First-principles data

Calculations on the (100) face of AlZn2Ti5 [I4/mmm, tetragonal] (4.0 Å slab) with r2SCAN+D3(BJ) yield an electronic density of states near the Fermi level (within about 0.2 eV) of 1.107 states/eV per atom.
Calculations on MgCdO2 [Pmmn] with r2SCAN+rVV10 yield a calculated lowest direct band-gap energy E_dir of 2.289 eV.
With r2SCAN+rVV10, we obtain for Ti_Cu in CuBC4N4 (copper(I) tetracyanoborate) [P-43m, cubic] (1/4 substitution) a total magnetization of the cell of 3 Bohr magnetons and a largest atomic spin magnetic moment of 1.206 Bohr magnetons.
With r2SCAN, we obtain for neutral Zn_Sn in SnZnSc [Pnma, orthorhombic] (24-atom supercell) an average outward movement of the atoms coordinating the defect site of -0.128 Å and a largest atomic shift in the host crystal of 0.356 Å.
With WC, we obtain for the (110) face of AgFeSc2 [P4/mmm, tetragonal] (6.6 Å slab) (remark: doubtful: it includes the strain energy of another functional's geometry) a specific surface energy of 1.75 J/m2.
Calculations on Au3Ag3Al2 [P-62m] with HSE06 yield an electronic density of states near the Fermi level (within about 0.4 eV) of 0.184 states/eV per atom.
With optB88-vdW, we obtain for the (101) surface of Nb4GaGe [P4/mcc] (10.0 Å film) an electronic density of states near the Fermi level (within about 0.2 eV) of 0.840 states/eV per atom.
With PBEsol, we obtain for Li substituting for Si in NbPdSi [Pnma] (25% Li) an electronic density of states near the Fermi level (within about 0.4 eV) of 0.550 states/eV per atom.
With HSE06, we obtain for RhAsS [P213] a calculated VBM–CBM gap of 1.92 eV. Experimentally, RhAsS (phase not stated) has a band gap of 1.2 eV.
With r2SCAN, we obtain for neutral V_Rh in Al3RhSc2YSi2 [Amm2, orthorhombic] (36-atom supercell, referenced to the pure elements) a defect formation enthalpy ΔH_f of 3.77 eV.
With HSE06, we obtain for neutral V_S (4-fold site) in In3S4 [P-1, triclinic] (35-atom supercell) an electronic density of states near the Fermi level (within about 0.4 eV) of 0.113 states/eV per atom.
With vdW-DF, we obtain for the (001) face of WYN2 [Pnma, orthorhombic] (5.2 Å slab) (remark: doubtful: it includes the strain energy of another functional's geometry) a specific surface energy of 2.39 J/m2.
Calculations on the (100) face of Al3TiN4 [I4/mmm, tetragonal] (4.1 Å slab) with HSE03 yield a calculated VBM–CBM gap of 0.00 eV.
Calculations on NiPdMn [P-6m2, hexagonal] with AM05 yield an electronic density of states near the Fermi level (within about 0.4 eV) of 1.043 states/eV per atom, a spin polarisation near the Fermi level of -2.16 % and a largest atomic spin magnetic moment of 3.575 Bohr magnetons.
Calculations on neutral V_O (next to 1 Ge, 1 Hf and 1 Sn) in Sn2HfGeO8 [Immm, orthorhombic] (24-atom supercell, referenced to the pure elements) with PBEsol yield a defect formation enthalpy ΔH_f of 4.09 eV.
With r2SCAN+rVV10, we obtain for WMoBaO6 [P312, trigonal] a net magnetic moment μ of 0.22 Bohr magnetons per atom.
Calculations on neutral V_Sn in SnZnNbTi [Pmmm, orthorhombic] (32-atom supercell, referenced to the pure elements) with r2SCAN+SOC yield a defect formation enthalpy ΔH_f of 2.82 eV.
Calculations on Ti2Sn [Pnma] with PBEsol yield an electronic density of states near the Fermi level (within about 0.4 eV) of 1.003 states/eV per atom.
With optPBE-vdW, we obtain for neutral v_In in InV3C2 [P63/mmc, hexagonal] (48-atom supercell, referenced to the pure elements) (remark: doubtful: it includes the strain energy of another functional's geometry) a defect formation enthalpy ΔH_f of 0.92 eV.
Calculations on Zn2AgSr3Ba3 [P31m, trigonal] with AM05 yield an electronic density of states near the Fermi level (within about 0.4 eV) of 1.091 states/eV per atom.
With r2SCAN, we obtain for Al_Ga in GaZr3N2 [P63/mmc, hexagonal] (1/6 substitution) an electronic density of states near the Fermi level (within about 0.4 eV) of 0.409 states/eV per atom.
Calculations on YLu3Sc4In2N10 [C2] with HSE06 yield a ΔE_mix vs. C2 Y2Sc2InN5 and C2 Lu2Sc2InN5 of -2.195 meV per atom.
Calculations on a (100) film of K2MgGeSe4 (about 12 Å thick (on the ordered crystal's own axes), with Te for the outermost Se) with HSEsol yield a calculated lowest direct band-gap energy E_dir of 2.504 eV.
With SevenNet-0 (machine-learned potential), we obtain for Ni7Nb6 mu phase an E_f of -0.23 eV/atom.
Calculations on neutral V_Ti (site 2 of 2) in NbTi3Ge8 [C222, orthorhombic] (24-atom supercell, referenced to the pure elements) with r2SCAN yield a defect formation enthalpy ΔH_f of 3.25 eV.
With N12, we obtain for the (001) face of UNa4O5 [I4/m, tetragonal] (6.9 Å slab) a specific surface energy of 0.48 J/m2.
Calculations on Se_Te in a sheet of GeTe (germanium telluride) (11.1% Se doping) with r2SCAN (remark: doubtful) yield an electron affinity χ of 3.65 eV.
Calculations on Sn4Sr4O11 [Pm, monoclinic] with HSE06 yield a unit-cell edge length a of 5.779 Å, a lattice parameter b of 7.865 Å, a cell parameter along the c axis of 5.815 Å and a conventional unit cell angle β of 90.22 degrees.
With r2SCAN, we obtain for Mn substituting for Mg in Ca3Mg2Ag [P4/mmm] (1 in 8) a unit-cell edge length a of 3.777 Å, a cell parameter along the c axis of 12.07 Å, an average distance from the dopant site to its 14 nearest neighbors of 3.575 Å and a relative change in mean atomic volume of -1.352 %.
Calculations on the (110) face of NiCoSi [Pnma, orthorhombic] (8.8 Å slab) with r2SCAN+rVV10 yield a vacuum work function of 4.74 eV.
With HSE06, we obtain for the (001) face of Pb2SrF6 [Immm, orthorhombic] (12.4 Å slab) an electron affinity χ of 1.62 eV.
With SevenNet-0 (machine-learned potential), we obtain for W substituting for Mo in Nb4MoSi3 [C2/c] (1 in 4) a substitution energy of 0.39 eV.